DFT results

crystal, symmetry, method, result
Li2IrCl6, Pnnm, r2SCAN, mh* along b 1.6 m_e; hole effective mass along the a axis 2.3 m_e; effective hole mass along the crystallographic c axis 23 m_e
Y3CuSi3, C2/m, r2SCAN, heat of formation -0.80 eV/atom
Hf2Zr6Pd3Ag, "P4/mmm, No. 123", r2SCAN, heat of formation -0.40 eV/atom
BaSr2Cu3O6, "P4/mmm, No. 123", r2SCAN, heat of formation -1.82 eV/atom
Ba3ZrV2O9, "C2, No. 5", r2SCAN+U, θCW 22 K
MgTi2O4, "P1, No. 1", r2SCAN+U, splitting between the top valence band and the next same-spin band 0.13 eV
Cr2NiPt6, "Fmmm, No. 69", r2SCAN, magnitude of the Cr spin magnetic moment with spin-orbit coupling 2.76 μB; magnitude of the Ni spin magnetic moment with spin-orbit coupling 0.92 μB
MoNi2B4, Immm, r2SCAN, elastic tensor component C11 562 GPa; elastic tensor component C12 174 GPa; elastic tensor component C13 165 GPa; elastic tensor component C22 470 GPa; elastic tensor component C23 188 GPa; elastic tensor component C33 561 GPa
CoNi12Al3, "P4/mmm, No. 123", r2SCAN, magnetic moment 0.44 μB/atom
MnCrGeO6, P42nm, r2SCAN+U, TN 104 K; mean-field ordering temperature 164 K; θCW 94 K; magnon band width 62 meV; fastest spin-wave speed 4.1 km s⁻¹
TlAgZrSe3, "P21/m, No. 11", r2SCAN+rVV10, mean Tl Bader volume 29.4 Å^3; mean Ag Bader volume 18.8 Å^3; mean Zr Bader volume 13.5 Å^3; mean Se Bader volume 29.9 Å^3
YCmSe3, "Cmcm, No. 63", r2SCAN+rVV10 shifted to the HSE06 gap, "n (E ∥ a, λ = 589 nm) 3.51; n (E ∥ b, λ = 589 nm) 3.13; refractive index along the c axis at 589 nm 3.08"